compound, space group, system, method, remark, result
Hf3In4, P4/mbm, -, r2SCAN+D3(BJ)-ATM+SOC, -, density of states N(E) averaged over approximately EF ± 0.4 eV 0.618 states/eV per atom
Sn2Ge13Si, Cm, -, AM05, -, density of states N(E) averaged over approximately EF ± 0.4 eV 0.051 states/eV per atom
NbWSSe3, Pmn21, "phosphorus substituting for sulfur, substitution level 1/4", OFR2, -, density of states N(E) averaged over approximately EF ± 0.4 eV 0.454 states/eV per atom
CaYPd5Si2, P4/mmm, "lanthanum substituting for yttrium, substitution level 1/4", r²SCAN, -, density of states N(E) averaged over approximately EF ± 0.4 eV 0.460 states/eV per atom
SnSi3C, R3m, -, LDA, -, density of states N(E) averaged over approximately EF ± 0.4 eV 0.158 states/eV per atom
La2Rh3CuGa4, P-4m2, -, HISS, -, density of states N(E) averaged over approximately EF ± 0.4 eV 0.563 states/eV per atom
SrCaPd4Sn2, P-6m2, "In substituting for Sn, 1 in 8", r²SCAN, -, density of states N(E) averaged over approximately EF ± 0.4 eV 0.469 states/eV per atom
HfPd3, Pm-3m, "neutral Pd-on-Hf antisite, 32-atom cell", MS-PBEl, doubtful, density of states N(E) averaged over approximately EF ± 0.4 eV 0.412 states/eV per atom
Hf3Te2, I4/mmm, "magnesium substituting for hafnium (13-fold site), substitution level 1/15", rVV10, -, density of states N(E) averaged over approximately EF ± 0.4 eV 0.591 states/eV per atom
NpAs, Fm-3m, "Sb substituting for As, 1 in 16", r²SCAN, -, density of states N(E) averaged over approximately EF ± 0.4 eV 1.035 states/eV per atom; near-EF spin polarization 85.93 %; total spin magnetic moment of the cell 62.92 Bohr magnetons; largest local spin magnetic moment μ_spin 3.699 Bohr magnetons
Hf3Co2Au3, P-62m, -, TM, -, density of states N(E) averaged over approximately EF ± 0.4 eV 0.650 states/eV per atom
PtPd5Ag4, P4/mmm, "nickel substituting for palladium (site 1 of 3), substitution level 1/20", r²SCAN, "doubtful: the cells may be in different spin or electronic states, so their differences needn't come from the stated change", density of states N(E) averaged over approximately EF ± 0.4 eV 0.712 states/eV per atom; near-EF spin polarization -15.44 %; total spin magnetic moment of the cell 3.838 Bohr magnetons
Mg3Y3PdCuGa, P-6, -, HSE06, -, density of states N(E) averaged over approximately EF ± 0.4 eV 0.583 states/eV per atom
CsCl-type CoAl, -, "hafnium substituting for aluminum, Hf doping level: 3.7%", PBEsol, -, density of states N(E) averaged over approximately EF ± 0.4 eV 0.527 states/eV per atom
La2Pd2PAsO2, P4mm, -, HSE06, -, density of states N(E) averaged over approximately EF ± 0.4 eV 0.300 states/eV per atom
CoPdNi10, Imm2, -, r²SCAN, -, density of states N(E) averaged over approximately EF ± 0.4 eV 1.310 states/eV per atom; near-EF spin polarization -77.15 %; largest local spin magnetic moment μ_spin 2.060 Bohr magnetons
cubic perovskite BaNbO3, Pm-3m, "nitrogen substituting for oxygen, substitution level 1/24", rMS-RPBEl, -, density of states N(E) averaged over approximately EF ± 0.4 eV 0.259 states/eV per atom
Cr3Si4, I4/mmm, "gallium substituting for silicon (next to 6 Cr and 4 Si), substitution level 1/20", r²SCAN, -, density of states N(E) averaged over approximately EF ± 0.4 eV 0.347 states/eV per atom
In3Te4, R-3m, "Pb substituting for In (site 1 of 2), 1 in 12", r²SCAN, -, density of states N(E) averaged over approximately EF ± 0.4 eV 0.208 states/eV per atom
B20 PtAl, P213, "V substituting for Al, 1 in 32", HISS, doubtful: the cell isn't fully relaxed, density of states N(E) averaged over approximately EF ± 0.4 eV 0.119 states/eV per atom
Ga5Al7, C2/m, -, SCAN+rVV10, -, density of states N(E) averaged over approximately EF ± 0.4 eV 0.410 states/eV per atom
Sr3Mn2NiO9, P-3m1, -, vdW-DF2, -, density of states N(E) averaged over approximately EF ± 0.4 eV 0.631 states/eV per atom; near-EF spin polarization 63.23 %; largest local spin magnetic moment μ_spin 2.446 Bohr magnetons
Sn5Ge7, P3, "manganese substituting for tin (next to 1 Ge and 3 Sn), substitution level 1/15", optB88-vdW, -, density of states N(E) averaged over approximately EF ± 0.4 eV 0.183 states/eV per atom; near-EF spin polarization 13.23 %; total spin magnetic moment of the cell 3.74 Bohr magnetons; largest local spin magnetic moment μ_spin 3.537 Bohr magnetons
Au13Ag3, Amm2, "Li substituting for Ag (next to 2 Ag and 10 Au), 1 in 6", PBEsol, doubtful, density of states N(E) averaged over approximately EF ± 0.4 eV 0.273 states/eV per atom
MgTi2Pd4Zn, R-3m, "neutral vacancy on the palladium sublattice (8-fold site), simulation box of 32 atoms", HSE06, -, density of states N(E) averaged over approximately EF ± 0.4 eV 0.596 states/eV per atom
SrGe2P2, R-3m, "silicon substituting for phosphorus, substitution level 1/14", r2SCAN+rVV10, -, density of states N(E) averaged over approximately EF ± 0.4 eV 0.096 states/eV per atom
Nb3WSi2C6, P3m1, "neutral C vacancy (site 1 of 6), 36-atom cell", HSE06, -, density of states N(E) averaged over approximately EF ± 0.4 eV 0.344 states/eV per atom
In4Sn5, I4/mmm, "neutral vacancy on the tin sublattice (next to 8 In and 4 Sn), simulation box of 27 atoms", PBEsol, -, density of states N(E) averaged over approximately EF ± 0.4 eV 0.483 states/eV per atom
Y4AlZn5, Amm2, -, HSE06, -, density of states N(E) averaged over approximately EF ± 0.4 eV 0.636 states/eV per atom
La5Ga2, C2/c, -, mBEEF, -, density of states N(E) averaged over approximately EF ± 0.4 eV 1.092 states/eV per atom
TaW3Se5Te3, P3m1, "As substituting for Se (site 1 of 5), 1 in 15", r²SCAN, -, density of states N(E) averaged over approximately EF ± 0.4 eV 0.334 states/eV per atom
Ga2Al2N3As, P1, "neutral vacancy on the aluminum sublattice (site 2 of 4), simulation box of 32 atoms", HSE06, -, density of states N(E) averaged over approximately EF ± 0.4 eV 0.039 states/eV per atom